Experimentally, SrAl2O4 (P21) has a refractive index of 1.649 (at 589 nm, least principal value). SrAl2O4 (C2) was studied in DFT (r2SCAN), where its refractive index for light polarized at θ = 32° from z and φ = 180° from x equals 1.649, its n (E ∥ b) equals 1.658 and its refractive index for light polarized at θ = 58° from z and φ = 0° from x equals 1.670.
tetragonal Zn2SiSe4 (I-42m) (at a temperature of 300 K) was studied in DFT (r2SCAN), where its lattice thermal conductivity along the a axis equals 6.4 W/m-K, its lattice thermal conductivity along the b axis equals 6.4 W/m-K and its lattice thermal conductivity κl in the c direction equals 9.8 W/m-K.
monoclinic BaCoTeO6 (C2) (at a temperature of 300 K) was studied in r²SCAN+U, where its lattice thermal conductivity along the a axis equals 7.5 W/m-K, its lattice thermal conductivity along the b axis equals 6.3 W/m-K and its lattice thermal conductivity κl in the c direction equals 4.3 W/m-K.
Within r²SCAN + SOC, holes in NH4CsF2 (Pnma) (remark: The holes are so heavy that they may hop rather than move in bands, which the calculation assumes) is found to have a Seebeck coefficient S at T = 600 K and doping concentration 1e+18 cm⁻³ of 834 μV/K, a Seebeck coefficient S at T = 600 K and doping concentration 1e+19 cm⁻³ of 636 μV/K, a Seebeck coefficient S at T = 600 K and doping concentration 1e+20 cm⁻³ of 438 μV/K and a Seebeck coefficient S at T = 600 K and doping concentration 1e+21 cm⁻³ of 244 μV/K.
N-type conduction in monoclinic Ge2SiS4 (P21/c) was studied in HSE06 + SOC, where its Seebeck coefficient S at room temperature and doping concentration 1e+18 cm⁻³ equals -623 μV/K, its Seebeck coefficient S at room temperature and doping concentration 1e+19 cm⁻³ equals -425 μV/K, its Seebeck coefficient S at room temperature and doping concentration 1e+20 cm⁻³ equals -233 μV/K and its Seebeck coefficient S at room temperature and doping concentration 1e+21 cm⁻³ equals -78 μV/K.
Within DFT (r2SCAN), BiCrO4F (C2/m) is found to have a position of the strongest Raman peak of 885 cm^-1, an area % of the strongest Raman peak of 19, a scattering efficiency of the most intense Raman band of 870 ×10⁻⁹ per cm per sr, a Raman efficiency summed over all modes of 4500 ×10⁻⁹ per cm per sr and an average ion-clamped dielectric constant of 4.28.
N-type conduction in monoclinic Ag2HgSiTeS3 (Cm) was studied in HSE06 + SOC, where its maximum PF/τ at room temperature equals 3.0 ×10¹⁰ W/(m K² s), its maximum PF/τ at 600 K equals 12 ×10¹⁰ W/(m K² s) and its maximum PF/τ at 900 K equals 24 ×10¹⁰ W/(m K² s).
Within r²SCAN+rVV10, trigonal Cd2TeSe (P3m1) (remark: without LO-TO splitting) is found to have an ω_max(Γ) of 177 cm^-1.